First-principles data

Compound; Symmetry; System; Theory; Remark; Result
MoSi2; P6_222; C40-type structure; DFT-r2SCAN; -; "net Bader charge of Mo on the site with 10 Si nearest neighbors 0.15 e; net Bader atomic charge of Si, site with 5 Si plus 5 Mo nearest neighbors -0.07 e"
adsorbate-free Mo(110); -; "surface Mo atom (bonded to 10 Mo, and to 2 C of the adsorbate; 0.1 Å above the adsorbate-free surface's top heavy atom) beside intact adsorbed dicobalt hexacarbonyl tert-butylacetylene, coverage 0.65 × 10¹⁴ cm⁻²"; r2SCAN on r2SCAN+rVV10 geometries; partly dissociated, with a bond stretched by over 18%; "ground-state Bader charge of Mo 0.33 e; Bader charge of Mo with the core hole (hole charge included) -0.15 e"
single Mo interstitial in a-C:H with 36% H content; -; in charge state 0, mean value across supercells; DFT-r2SCAN; the glass is a bond-switching model; "Bader charge of Mo at the migration saddle point 1.07 e; strain energy of the glass at the transition state of migration 4.58 eV"
bare Cu(111); -; "Mo atom (in Cl2MoO; bonded to O and 2 Cl, and to 4 Cu of the surface) of the adsorbed product of the step MoO2Cl2 → MoOCl2* + O*, coverage 1.14 per nm²"; r2SCAN on r2SCAN+rVV10 geometries; "not fully relaxed in its magnetic state; the product may have lower forms"; "ground-state Bader charge of Mo 1.64 e; Bader charge of Mo with the core hole (hole charge included) 1.23 e; increase in the adsorbate's Bader electron population with the core hole (an overestimate of the charge transfer) 1.20"
bare hexagonal La2O3(0001); -; Mo atom (bonded to 6 C) of intact adsorbed Mo(CO)6, coverage 0.83 per nm²; r2SCAN on r2SCAN+rVV10 geometries; "a bond of the surface opens; a little less sure, as it converged slowly"; "Bader charge of Mo with the core hole (hole charge included) 1.07 e; increase in the adsorbate's Bader electron population with the core hole (an overestimate of the charge transfer) 0.17"